Calculated properties

PBEsol on HSE06 geometries gives Pb incorporated on the Hf sublattice in baddeleyite-type HfO2 (charge +1, spin 1/2, about C1 symmetry, nucleus: Hf with 7 O at 2.04 to 2.22 Å, 2.17 Å from the atom with the most spin) a net spin on the atom (in its Voronoi cell) of -0.009 electrons.
r2SCAN on HSE06 geometries predicts that F incorporated on the C sublattice complexed with Sc incorporated on the Si sublattice in 4H-SiC (4H polytype, charge -1, spin 1/2, on the hexagonal site of Si and the quasi-cubic site of C, about Cs symmetry, nucleus: C with 4 Si at 1.84 to 1.90 Å, 3.55 Å from the atom with the most spin, mean of 2 alike) has a net spin on the atom (in its Voronoi cell) of 0.023 electrons.